Be2La2O5 (C2/c, No. 15) | HSEsol | volume: 11 Å³/atom
AuV2Ta2C3 (P6_3/mmc, No. 194) | r2SCAN (remark: the magnetic order is undecided) | largest atomic moment: 0.55 μB | magnetisation: 0.00 T | size of the spin polarisation at Fermi level: 0.00 % | lead of parallel spins over the best other order: -1 meV per magnetic atom
InSiS3 (R-3, No. 148), bands: hse06, direction: fastest, kelvin: 300, field: 100, length: 50 | ensemble Monte Carlo (on r2SCAN's valleys corrected by HSE06) | maximum drift velocity of electrons: 1.22 10⁷ cm/s | field at which electrons reach 90% of their maximum velocity: 53 kV/cm | field at the electrons' peak velocity: 70 kV/cm | fall of the electrons' velocity between the field of its maximum and twice that field: 36 % | drift velocity of electrons at 100 kV/cm: 1.04 10⁷ cm/s | mean energy of electrons at 100 kV/cm: 0.284 eV
NaTiHP2O8 (Pc, No. 7) | r2SCAN+U | calculated band gap: 2.9 eV
InBi3Te6 (R3m, No. 160) | r2SCAN+rVV10 | magnetic moment: 0.0 μB/atom
TaHfN (P3m1, No. 156) | r2SCAN | volume: 14 Å³/atom
CaGaGe (P63/mmc) | rev-vdW-DF2 | density: 4.57 g/cm³ | energy above competing phases: -28 meV/atom | states at Fermi level: 0.22 per eV per atom
ordered ZnSiAs0.5P1.5 (C2, No. 5) | G0W0 with spin-orbit coupling | calculated band gap: 2.0 eV